Ni7Pd3 (C2/m, monoclinic) / PET-OMat-S (machine-learned potential) / lowest optical phonon at the zone centre (negative if imaginary) 92.53 cm⁻¹
GaTi7N2 (Fm-3m, cubic) / HSE06 / lowest optical phonon at the zone centre (negative if imaginary) 104.9 cm⁻¹
NiIn2Co5 (R3m, rhombohedral) / PET-OMat-S (machine-learned potential) / lowest optical phonon at the zone centre (negative if imaginary) 49.23 cm⁻¹
Fe10WCr (Cm, monoclinic) / PET-OMat-S (machine-learned potential) / lowest optical phonon at the zone centre (negative if imaginary) 84.88 cm⁻¹
Bi2Cu3KRb2 (R-3m, rhombohedral) / MACE-MPA-0 (machine-learned potential) / lowest optical phonon at the zone centre (negative if imaginary) -68.87 cm⁻¹
Ti6Nb3FeIr2 (Cmmm) / PET-OMat-S (machine-learned potential) / lowest optical phonon at the zone centre (negative if imaginary) 99.47 cm⁻¹
KUO3 (Pm-3m) / PBEsol / lowest optical phonon at the zone centre (negative if imaginary) 111.0 cm⁻¹
PdNb3 (Pm-3n, cubic) / PBEsol / lowest optical phonon at the zone centre (negative if imaginary) 82.64 cm⁻¹
CO2 (P42/mnm), at 6 GPa / r2SCAN+rVV10 / lowest optical phonon at the zone centre (negative if imaginary) 162.7 cm⁻¹
Au2Ni8Fe (C2/m, monoclinic) / MACE-MPA-0 (machine-learned potential) / lowest optical phonon at the zone centre (negative if imaginary) 82.92 cm⁻¹
AgNa2TlO2 (I4/mmm, tetragonal) / PBEsol / lowest optical phonon at the zone centre (negative if imaginary) -62.58 cm⁻¹
MgCoAl4O8 (F-43m) / PBEsol / lowest optical phonon at the zone centre (negative if imaginary) 207.9 cm⁻¹
Ga2CaSe2Te2 (Cccm, orthorhombic) / HSE06 / lowest optical phonon at the zone centre (negative if imaginary) 35.90 cm⁻¹
AuSmO2 (R-3m, rhombohedral) / MACE-MPA-0 (machine-learned potential) / lowest optical phonon at the zone centre (negative if imaginary) 77.06 cm⁻¹
MnZrMg2N4 (P2/m, monoclinic) / SevenNet-0 (machine-learned potential) / lowest optical phonon at the zone centre (negative if imaginary) 64.24 cm⁻¹
uranium trialuminide (Pm-3m, cubic), uniaxial strain ∥ [001]: +2.25%, transverse dimensions constant / SevenNet-0 (machine-learned potential) (remark: not the ground state) / lowest optical phonon at the zone centre (negative if imaginary) 112.1 cm⁻¹
PdCuCoY4 (P2/m, monoclinic) / PBEsol / lowest optical phonon at the zone centre (negative if imaginary) 41.26 cm⁻¹
Sn3CGe2 (P-4m2, tetragonal) / MACE-MPA-0 (machine-learned potential) / lowest optical phonon at the zone centre (negative if imaginary) 39.47 cm⁻¹
HgCoTi4 (P4/mmm, tetragonal) / MACE-MPA-0 (machine-learned potential) / lowest optical phonon at the zone centre (negative if imaginary) 60.57 cm⁻¹
Cr2TaC2 (R-3m, rhombohedral) / MACE-MPA-0 (machine-learned potential) / lowest optical phonon at the zone centre (negative if imaginary) 168.1 cm⁻¹
Ga4Al3P4As3 (Imm2) / PET-OMat-S (machine-learned potential) / lowest optical phonon at the zone centre (negative if imaginary) 52.49 cm⁻¹
Mo2Au2O7 (P-1, triclinic) / PBEsol / lowest optical phonon at the zone centre (negative if imaginary) 42.25 cm⁻¹
AlMo2TiC2 MAX phase / HISS / lowest optical phonon at the zone centre (negative if imaginary) 71.28 cm⁻¹
La3LuCo4Sn2 (Amm2) / PET-OMat-S (machine-learned potential) / lowest optical phonon at the zone centre (negative if imaginary) 45.98 cm⁻¹